First-principles data

Within r²SCAN, B7As3Sb4 (R3) (-3.6% biaxial strain in the (0001) plane, other dimensions held) is found to have a hole mass (harmonic mean over directions) of 0.229 m_e and a mean in-plane stress, positive in tension of -13.68 GPa.
fluorite calcium difluoride (+1% uniaxial strain along [111], other dimensions held) was studied in WC, where its hole mass (harmonic mean over directions) equals 1.973 m_e.
MgHg2S2Se (#36) was studied in SOGGA11, where its hole mass (harmonic mean over directions) equals 0.510 m_e.
Within r2SCAN+rVV10, Sn2TiS2Se4 (#164) is found to have a hole mass (harmonic mean over directions) of 0.481 m_e.
Within r²SCAN, K2ZrI4Br2 (I4/m) is found to have a hole mass (harmonic mean over directions) of 0.782 m_e.
Within r2SCAN+rVV10, GeBi2Te4 (#166) (-1% biaxial strain in the (10-10) plane) is found to have a hole mass (harmonic mean over directions) of 0.124 m_e, an energy relative to the unstrained cell of 1.330 meV/atom and a mean in-plane stress, positive in tension of -0.658 GPa.
Within LAK, YAgSSe (#4) (at 4 GPa) is found to have a hole mass (harmonic mean over directions) of 0.550 m_e.
silver aluminum disulfide (#33) (-1.5% uniaxial strain along [001]) was studied in HSE (remark: doubtful), where its hole mass (harmonic mean over directions) equals 1.361 m_e.
Within GGA-PBEsol, rocksaline MgWN2 is found to have a hole mass (harmonic mean over directions) of 0.365 m_e.
Within BEEF-vdW, C13H17Br2N5O2Pt (#2) (remark: doubtful) is found to have a hole mass (harmonic mean over directions) of 1.394 m_e.
CdIn2GeP4 (#121) was studied in TM, where its hole mass (harmonic mean over directions) equals 0.187 m_e.
LiSnNO (#59) was studied in r²SCAN (remark: doubtful), where its hole mass (harmonic mean over directions) equals 0.864 m_e.
aluminum(II) oxide (#44) was studied in r²SCAN, where its hole mass (harmonic mean over directions) equals 1.377 m_e, its shear modulus (Hill average) equals 47.82 GPa, its Young's modulus (Hill average) equals 125.9 GPa, its Poisson's ratio (Hill average) equals 0.317 and its longitudinal speed of sound in a polycrystal equals 8.521 km/s.
LiZnCl3 (Cmc21) was studied in r2SCAN+D3(BJ), where its hole mass (harmonic mean over directions) equals 1.353 m_e.
Within r2SCAN+rVV10, lead sulphide (#186) (-1% biaxial strain in the (0001) plane) is found to have a hole mass (harmonic mean over directions) of 0.383 m_e, an energy relative to the unstrained cell of 1.004 meV/atom and a mean in-plane stress, positive in tension of -0.524 GPa. Measurements on unstrained PbS (Fm-3m) find a hole mass of 0.1 m_e (approximate).
Se2S (#5) was studied in rev-vdW-DF2 (remark: doubtful: it relaxed to a cell whose proportions differ from the given one's by over 8%), where its hole mass (harmonic mean over directions) equals 0.349 m_e, its shear modulus (Hill average) equals 14.00 GPa, its Young's modulus (Hill average) equals 34.74 GPa and its Poisson's ratio (Hill average) equals 0.241.
BaTiV2O8 (#164) was studied in r²SCAN (remark: doubtful), where its hole mass (harmonic mean over directions) equals 2.160 m_e.
ScBiS3 (#161) (-2% biaxial strain in the (0001) plane) was studied in GGA-PBEsol (remark: doubtful: two programs disagree under PBEsol), where its hole mass (harmonic mean over directions) equals 0.825 m_e.
Within r²SCAN, In4SnSe4 (#205) is found to have a hole mass (harmonic mean over directions) of 0.366 m_e.
Within r²SCAN, Ag2MgSiO4 (#82) (at 2 GPa) (remark: doubtful) is found to have a hole mass (harmonic mean over directions) of 2.403 m_e.
Within HSE06+D3, C4H10N4S2 (P-1) (at 4 GPa) (remark: doubtful) is found to have a hole mass (harmonic mean over directions) of 2.271 m_e.
Within AM05, BiAsSe3 (#11) (remark: doubtful) is found to have a hole mass (harmonic mean over directions) of 0.672 m_e.
Within r2SCAN+rVV10, carbon bisulfide (#64) (at 4 GPa) (remark: doubtful) is found to have a hole mass (harmonic mean over directions) of 0.627 m_e.
Within r²SCAN, Ag2HfSe3 (#12) (remark: doubtful) is found to have a hole mass (harmonic mean over directions) of 0.819 m_e.
ordered In0.5Ga0.5N (#26) was studied in r²SCAN, where its hole mass (harmonic mean over directions) equals 0.259 m_e, its shear modulus (Hill average) equals 78.15 GPa, its Young's modulus (Hill average) equals 202.3 GPa, its Poisson's ratio (Hill average) equals 0.294 and its Vickers hardness (empirical estimate) equals 11.80 GPa.
Ag4Y3SbO4S4 (#107) (on the lattice of Ag4Bi3SbO4S4) was studied in GGA-PBEsol, where its hole mass (harmonic mean over directions) equals 1.006 m_e.
KH2PO3S (Cm) (+2% biaxial strain in the (001) plane) was studied in vdW-DF, where its hole mass (harmonic mean over directions) equals 8.117 m_e, its energy relative to the unstrained cell equals 2.114 meV/atom and its mean in-plane stress, positive in tension equals 1.099 GPa.
Within rVV10, 1T-Sc2CCl2 (remark: doubtful) is found to have a hole mass (harmonic mean over directions) of 0.991 m_e.
Within rVV10, C6F4I2 (#14) (-2% biaxial strain in the (001) plane) (remark: doubtful) is found to have a hole mass (harmonic mean over directions) of 1.567 m_e.
Within HSE06+D3, C10H7F2N3O (#2) (at 1 GPa) (remark: doubtful) is found to have a hole mass (harmonic mean over directions) of 2.065 m_e.
bismuth tungsten oxide (#12) was studied in AK13 (remark: doubtful), where its hole mass (harmonic mean over directions) equals 2.301 m_e.
Within GGA-PBEsol, K2CaH4 (#139) (remark: doubtful) is found to have a hole mass (harmonic mean over directions) of 2.331 m_e.